formula & space group & functional & largest spin moment on one atom [μB] \\
\hline
trigonal Co$_{2}$BaF$_{6}$ & P$\bar{3}$1m & rSCAN & 2.628 \\